Computed values

LiBaInCl6 (space group P312, trigonal), point defect Cl_i^{×}, 27-atom supercell; DFT-r2SCAN; net spin moment of the cell: 1 μB; largest spin moment on one atom: 0.531 μB
RbKMnF6 (space group F-43m), neutral Rb vacancy, 36-atom cell; DFT-r2SCAN; net spin moment of the cell: 11 μB; largest spin moment on one atom: 2.396 μB